Relaxed structures from a DFT study of these cases:
- cleavage on the (311) plane of Pt (Fm-3m)
- the (311) surface of Pt (Fm-3m)

They can include metastable forms, forms that only their symmetry keeps from distorting, and reference structures, such as a clean host or a free molecule. Many lattices were held, and may come from another functional. Learned potentials proposed many of the starting structures, and made any amorphous part.

A slab (13 Pt atoms), relaxed in r2SCAN with the first 3 atoms held:
13
Lattice="2.7858 0 0 1.3929 4.6198 0 0 0 26.8" pbc="T T F"
Pt 1.394 1.26 12.19
Pt 1.394 3.78 13.378
Pt 2.787 1.68 14.566
Pt 2.783 2.314 6.433
Pt 1.39 0.216 7.279
Pt 1.391 2.922 8.673
Pt 2.784 0.841 9.796
Pt 2.785 3.369 11.009
Pt 2.788 4.191 15.746
Pt 1.396 2.1 16.96
Pt 2.789 0.019 18.083
Pt 2.791 2.724 19.477
Pt 1.398 0.627 20.323

A slab (26 Pt atoms), relaxed in r2SCAN with the first 6 atoms held:
26
Lattice="2.7858 0 0 0 9.2395 0 0 0 26.8" pbc="T T F"
Pt 1.393 1.26 12.189
Pt 0 5.88 12.189
Pt 1.393 3.78 13.377
Pt 0 8.4 13.377
Pt 0 1.68 14.565
Pt 1.393 6.3 14.565
Pt 0 2.318 6.432
Pt 1.393 6.937 6.432
Pt 1.393 0.22 7.276
Pt 0 4.84 7.276
Pt 1.393 2.923 8.671
Pt 0 7.543 8.671
Pt 0 0.842 9.795
Pt 1.393 5.461 9.795
Pt 0 3.369 11.008
Pt 1.393 7.989 11.008
Pt 0 4.19 15.747
Pt 1.393 8.81 15.747
Pt 1.393 2.098 16.96
Pt 0 6.718 16.96
Pt 0 0.017 18.083
Pt 1.393 4.637 18.083
Pt 0 2.72 19.478
Pt 1.393 7.34 19.478
Pt 1.393 0.622 20.322
Pt 0 5.242 20.322

A slab (26 Pt atoms), relaxed in r2SCAN with the first 8 atoms held:
26
Lattice="2.7858 0 0 0 9.2395 0 0 0 27.9" pbc="T T F"
Pt 1.393 1.26 12.189
Pt 0 5.88 12.189
Pt 1.393 3.78 13.377
Pt 0 8.4 13.377
Pt 0 1.68 14.565
Pt 1.393 6.3 14.565
Pt 0 4.2 15.753
Pt 1.393 8.82 15.753
Pt 1.393 6.996 6.534
Pt 0 4.867 7.428
Pt 1.393 0.266 7.483
Pt 1.393 2.802 8.376
Pt 0 7.493 8.794
Pt 0 0.895 9.784
Pt 1.393 5.359 9.824
Pt 0 3.333 10.969
Pt 1.393 8.001 11.046
Pt 1.393 2.078 16.896
Pt 0 6.747 16.973
Pt 1.393 4.72 18.118
Pt 0 9.184 18.158
Pt 0 2.586 19.148
Pt 1.393 7.278 19.567
Pt 1.393 0.574 20.459
Pt 0 5.212 20.514
Pt 1.393 3.084 21.408
